Simulation summary

At the r²SCAN level, the Si_Hf substitutional defect in the TaC(001)/m-HfO2(001)/TaC(001) heterostructure (3.2 Å from the electrode's outer plane at interface 1, in the monoclinic HfO2, at a site bonded to 1 C + 5 O, 7.5×10¹³ per cm²) (remark: one site in one model; the defect moves or rebonds away from this site; includes another atom's leaving its site; includes a wider rearrangement of the stack; another form of the defect shifts it differently; only its sign was checked against measurements) shows a Δφbn (positive if EWF rises) of 0.67 eV.